## gaseous RuCpH, name: (cyclopentadienyl)hydridoruthenium
PBE0-D3(BJ)//ωB97X-D3(BJ) results
remark: not checked against measurements
vertical ionization energy: 7.30 eV
adiabatic ionization energy: 7.04 eV
vertical electron affinity: 0.40 eV